Simulation summary

compound & case & method & remark & W–Se nearest-neighbour bond length for charge +3 [Å] & W–Se nearest-neighbour bond length for charge +2 [Å] & W–Se nearest-neighbour bond length for charge 0 [Å] \\
\hline
2H-molybdenum diselenide & tungsten interstitial defect & HSE06 & this charge state isn't settled & 2.55 & 2.55 & 2.30 \\